| Compound | Space group | Method | Re εr at 633 nm wavelength | Dielectric loss factor ε″ at 633 nm wavelength |
|---|---|---|---|---|
| Sr3Ca3Ag4 | Amm2 | DFT (r2SCAN) | -9.7 | 6.7 |
| cubic AlAuAgCu | F4̄3m | DFT (r2SCAN) | -12 | 1.6 |
| tetragonal Pd₇MgAs₂Te₂ | I4/mmm | DFT (r2SCAN) | -13 | 22 |
| trigonal SnFe₅ | P3̄m1 | DFT (r2SCAN) | -4.0 | 15 |
| tetragonal ordered YAs₀.₅P₀.₅ | P4/mmm | DFT (r2SCAN) | 8.1 | 10 |
| tetragonal SnRh₄Mn₃ | I4/mmm | DFT (r2SCAN) | 0.57 | 20 |
| hexagonal Al₃AgSc₂ | P6̄m2 | DFT (r2SCAN) | -4.3 | 17 |
| monoclinic W₂Nb₃Ta₂ | C2/m | DFT (r2SCAN) | -1.6 | 21 |
| Ba2SiAsP | Pmmn | r2SCAN+rVV10 | 5.1 | 4.8 |
| cubic Ga₄Rh₄Sr₃ | I4̄3m | DFT (r2SCAN) | -7.5 | 14 |
| hexagonal Ga₃PdZr₂ | P6₃/mmc | DFT (r2SCAN) | 4.3 | 18 |
| tetragonal ordered YPt₂Ge₀.₅Si₁.₅ | P4̄m2 | DFT (r2SCAN) | -2.1 | 13 |
| orthorhombic ordered CaMg₀.₅Zn₀.₅ | Cmcm | DFT (r2SCAN) | -10 | 7.1 |
| hexagonal ordered Y₂Sn₀.₅Ge₀.₅N | P6̄m2 | DFT (r2SCAN) | -2.3 | 12 |
| tetragonal TbS₂ | P4/nmm | DFT (r2SCAN) | -0.24 | 1.3 |
| MgZn2-type Na₂Cs | - | DFT (r2SCAN) | -4.9 | 2.0 |
| tetragonal Rh₃MoTi₄ | I4/mmm | DFT (r2SCAN) | 9.2 | 32 |
| tetragonal ZnRh₅Ti₄ | P4/mmm | DFT (r2SCAN) | 8.3 | 15 |
| tetragonal AlZn₄Pd₃Sr₂ | P4̄m2 | DFT (r2SCAN) | -12 | 12 |
| orthorhombic Al₂MnCe | Cmcm | DFT (r2SCAN) | 5.7 | 22 |
| rhombohedral PtNiBa₂ | R3m | r2SCAN+rVV10 | 1.5 | 12 |
| orthorhombic Nd₇Li₈Ge₁₀ | Cmmm | DFT (r2SCAN) | 8.5 | 18 |
| Y4AgSe2S | P2/m | DFT (r2SCAN) | -2.1 | 10 |
| orthorhombic LiB₁₅ | Imma | DFT (r2SCAN) | 11 | 2.2 |